Calculated properties

WC predicts that TiCoGe (space group P-62m) (+2.4% biaxial strain in the (0001) plane) (remark: doubtful: the average over energy may be far from the value at the Fermi level itself, and can even change the other way) has a density of states N(E) averaged over approximately E_F ± 0.2 eV of 0.826 states/eV per atom.
r2SCAN+rVV10 predicts that triclinic Br3Cl3Li5Na (space group P1) has a volume of 24 Å³ per atom.
HSE12 gives ZrPdGeSi (space group Pmn21) a calculated band-gap energy of 0.0 eV.
HISS predicts that monoclinic As2BaP (space group C2/m) has a calculated band-gap energy of 1.2 eV.
PET-MAD-S 1.6 (machine-learned potential) predicts that trigonal CNbW (space group P-3m1) has a modulus of rigidity (Hill average) of 96.64 GPa, a polycrystalline Young's modulus (Hill) of 258.4 GPa, an elastic constant C11 of 419.6 GPa, an elastic constant C12 of 170.8 GPa, an elastic constant C13 of 189.8 GPa and an elastic constant C33 of 437.6 GPa.
HSE06 hybrid DFT gives triclinic Ag4S2Se3Sn2Te (space group P1) (remark: doubtful: it includes the strain energy of another functional's geometry) a mixing enthalpy with respect to Cmc21 Ag2SnSSe2 and Cmc21 Ag2SnSTe2 of 2.135 meV per atom.
DFT-LDA predicts that monoclinic CoV (space group P21/m) has a density of states N(E) averaged over approximately E_F ± 0.2 eV of 0.978 states/eV per atom and a Fermi velocity averaged over the Fermi surface of 2.819 10⁵ m/s.
rev-vdW-DF2 gives In5N3As2 (space group R3m) (remark: doubtful: it includes the strain energy of another functional's geometry) an E_form of 0.1 eV atom⁻¹.
SCAN+rVV10 predicts that Nb6IrPt (space group Pm-3) has a volume of 17 Å³ per atom.
r2SCAN meta-GGA gives InGaPSb (space group P3m1) (remark: without LO-TO splitting) a highest phonon wavenumber at q = 0 (without LO–TO splitting) of 310 1/cm.
When Cu2CdSiS4 (Pmn21) is measured, the band gap is 2.45 eV (orthorhombic). M05-2X predicts that Cu2CdSiS4 (space group Pmn21) has a calculated direct gap E_g,dir of 5.049 eV.
PET-OMAD-S (machine-learned potential) gives rhombohedral CdMgSSe (space group R3m) (-1.5% biaxial strain parallel to (0001)) a mean phonon thermal conductivity κ_ph at a temperature of 300 K of 7.140 W/(m·K), a κ_L perpendicular to c at 300 K of 7.725 W/(m·K), a c-axis lattice thermal conductivity at 300 K of 5.970 W/(m·K) and an isotopically pure lattice thermal conductivity κ_pure at 300 K, averaged over x, y and z of 7.322 W/(m·K).
SevenNet-0 (machine-learned potential) predicts that hexagonal C2GaSZr4 (space group P-6m2) has an elastic constant C44 of 54.32 GPa, a ν (Hill average) of 0.324, a polycrystalline P-wave velocity of 5.756 km s⁻¹, an aggregate shear-wave velocity V_S of 2.935 km s⁻¹ and a Debye temperature from elastic constants of 384.2 K.
AM05+SOC gives cubic Hf2MoPt (space group Fm-3m) a density of states N(E) averaged over approximately E_F ± 0.2 eV of 0.347 states/eV per atom.
rSCAN gives orthorhombic Si3Y2 (space group Imm2) a volume of 21 Å³ per atom.
DFT-LDA predicts that rhombohedral F3LiNa2O3W (space group R3) has an orientationally averaged electronic relative permittivity ε_r,∞ of 2.599, a direction-averaged n(0) of 1.612 and a linear birefringence (e-ray index minus o-ray index) of -0.111.